Simulation summary

When Nb₅WC₃N₃ (P3m1) is calculated with PBEsol, the elastic constant C33 is 673.9 GPa, the elastic constant C44 is 158.6 GPa, the Poisson's ratio (Hill average) is 0.262, the longitudinal speed of sound in a polycrystal is 7.884 km/s, the transverse speed of sound in a polycrystal is 4.480 km/s and the elastic Debye temperature is 676.0 K.
When In2Al3As2Sb3 (R3m) is calculated with PBEsol, the elastic constant C33 is 103.0 GPa, the elastic constant C44 is 24.57 GPa, the Poisson's ratio (Hill average) is 0.280, the Vickers hardness (empirical estimate) is 4.235 GPa, the longitudinal speed of sound in a polycrystal is 4.386 km/s and the transverse speed of sound in a polycrystal is 2.425 km/s.
We ran PBEsol on Y₂Pt₃AuAl₂ (P3m1) and found that its elastic constant C33 is 187.9 GPa, its elastic constant C44 is 54.58 GPa, its Poisson's ratio (Hill average) is 0.341, its longitudinal speed of sound in a polycrystal is 4.199 km/s, its transverse speed of sound in a polycrystal is 2.061 km/s and its elastic Debye temperature is 260.2 K.
We ran HSE06 on Sr₂PtPd₃ (R3̄m) and found that its elastic constant C33 is 162.2 GPa, its elastic constant C44 is 34.91 GPa, its Poisson's ratio (Hill average) is 0.320, its longitudinal speed of sound in a polycrystal is 3.900 km/s, its transverse speed of sound in a polycrystal is 2.005 km/s and its elastic Debye temperature is 245.2 K.